Calculated properties

formula  space group  case  functional  remark  ¹⁷O quadrupole coupling constant [MHz]  integrated spin magnetization in the atom's Voronoi volume [electrons]
InGaZnO4  P2/m, No. 10  Al-vacancy pair (Al(Zn)–V(Zn)), Ga and Zn ordered in rows, charge 0, spin 1/2, about C1 symmetry, nucleus: O with 1 Ga at 1.90 Å and 1 Zn at 2.00 Å, with the most spin  r2SCAN on HSE06 geometries  this charge is never the stable one  -11.2  0.732